Simulation summary

CaIn2SiO6 (space group Cc), under an applied pressure of 2 GPa by HSE06 -> computed energy gap 3.79 eV
PtPd3Ni4 (space group I4/mmm) by PET-OMat-S (machine-learned potential) -> E_f -0.01 eV per atom
W2S3 (space group P2_1/m), -0.5% equibiaxial strain in (001) by PET-OMat-S (machine-learned potential) -> strain-induced change in total energy 0.456 meV/atom, ⟨σ∥⟩ (tension positive) -0.817 GPa
MgZn5Se2Te4 (space group P3m1) by PBEsol -> E_f -0.52 eV per atom
NbMnGa (space group I4mm) by PBEsol (remark: without LO-TO splitting) -> maximum zone-center phonon frequency (no LO-TO splitting) 275 cm^-1
BaSrGeS4 (space group P2_1/m), -2.4% strain along [100], no Poisson relaxation by r2SCAN -> orientationally averaged effective hole mass (harmonic average) 0.716 m₀, strain-induced change in total energy 3.412 meV/atom, stress along the uniaxial loading direction (positive for tension) -1.612 GPa
Cu3AsSeS3 (space group Amm2) by MACE-MPA-0 (machine-learned potential) -> E_f -0.19 eV per atom
Ta3W2Mo3 (space group Immm), +0.8% uniaxial strain along [010] by r2SCAN -> maximum first-shell W–neighbour separation r_max 3.209 Å, strain averaged over the two transverse directions -0.254 %